Calculated properties

Within r²SCAN, Ca5Pt2Sn (I4/mcm) is found to have a states at the Fermi level per eV per atom of its element (Ca 3d) of 0.36, a states at the Fermi level per eV per atom of its element (Pt 5d) of 0.12, a states at the Fermi level per eV per atom of its element (Sn 5s) of 0.032 and a states at the Fermi level per eV per atom of its element (Sn 5p) of 0.48.